First-principles data

crystal	symmetry	case	theory	lattice parameter a [Å]	c lattice constant [Å]	mean distance between the dopant and its 6 nearest neighbours [Å]	ΔV/V (per-atom volumes) [%]
Lu4P2S3	P-6m2	Si substituting for P (site 2 of 2), 1 in 6	GGA-PBE	8.143	3.697	3.099	1.018